Calculated properties

formula & symmetry & case & functional & remark & result \\
\hline
4H-SiC & P6_3mc & P_{Si}–Sc_{Si} complex, 4H polytype, charge +1, spin 1/2, on the quasi-cubic site of Si and the quasi-cubic site of Si, about C1 symmetry, nucleus: Sc with 5 C at 2.09 to 2.93 Å, part of the defect, 2.15 Å from the atom with the most spin & PBEsol on HSE06 geometries & not checked against measurements & ⁴⁵Sc quadrupolar coupling constant CQ -7.02 MHz \\
wurtzite AlN & - & Li_{Al}–Sc_{Al} complex, charge -1, spin 1/2, about Cs symmetry, nucleus: Sc with 5 N at 2.03 to 2.78 Å, part of the defect, 2.05 Å from the atom with the most spin & DD-PBE0 on HSE06 geometries & not checked against measurements & ⁴⁵Sc quadrupolar coupling constant CQ -20.5 MHz \\
hafnium zirconium oxide HfZrO4 & Pc & La_{Zr}–Sc_{Hf} complex, polar orthorhombic phase, Hf and Zr in alternate (001) planes, charge -1, spin 1/2, about C1 symmetry, nucleus: Sc with 7 O at 2.03 to 2.40 Å, part of the defect, 2.09 Å from the atom with the most spin & DD-PBE0 on HSE06 geometries & not checked against measurements; this charge is never the stable one; the sign means little, as η is near 1 & ⁴⁵Sc quadrupolar coupling constant CQ -6.42 MHz \\
monoclinic HfO2 & - & Sc_{Hf}–Zr_{Hf} complex, charge +1, spin 1, about C1 symmetry, nucleus: Sc with 7 O at 2.11 to 2.21 Å, part of the defect, 2.16 Å from the atom with the most spin & hybrid DFT (HSE06) & not checked against measurements; the sign means little, as η is near 1 & ⁴⁵Sc quadrupolar coupling constant CQ 9.64 MHz; asymmetry parameter η 0.90 \\
magnesium oxide MgO & Fm-3m & Ga_{Mg}–Sc_{Mg} complex, charge +1, spin 1/2, about C2v symmetry, nucleus: Sc with 6 O at 2.09 to 2.12 Å, part of the defect, 3.07 Å from the atom with the most spin & PBEsol on HSE06 geometries & not checked against measurements; this charge is never the stable one & ⁴⁵Sc quadrupolar coupling constant CQ -7.59 MHz \\